First-principles data

| Crystal | Symmetry | Method | Remark | Energy of mixing from AgGaTe2 and NaGaTe2 in the I-42d structure [meV/atom] |
|---|---|---|---|---|
| NaAgGa2Te4 | I-4 | DFT-HSE06 | doubtful: the cell and its end members may not have kept one structure | 19.39 |